DFT results

According to r2SCAN on HSE06 geometries, Al on Hf's site next to N on O's site in monoclinic HfO2 [P21/c] (charge -1, spin 1/2, on the O site with 3 Hf at a mean 2.08 Å, about C1 symmetry, nucleus: O with 1 Al at 1.85 Å and 2 Hf at 2.02 to 2.12 Å, 2.73 Å from the atom with the most spin) (remark: this charge is never the stable one) has a quadrupole coupling eQVzz/h of ¹⁷O of -0.82 MHz and a net spin on the atom (in its Voronoi cell) of 0.019 electrons.
At the r2SCAN on HSE06 geometries level, a defect pair of substitutional aluminum on the silicon site and substitutional boron on the silicon site (Al<sub>Si</sub>–B<sub>Si</sub>) in alpha-quartz SiO<sub>2</sub> (charge -1, spin 1/2, about C1 symmetry, nucleus: O with 1 B at 1.44 Å and 1 Si at 1.59 Å, 2.35 Å from the atom with the most spin) (remark: HSE06, which gave the structure, may spread the hole too far) shows a quadrupole coupling eQVzz/h of ¹⁷O of -5.70 MHz and a net spin on the atom (in its Voronoi cell) of 0.065 electrons.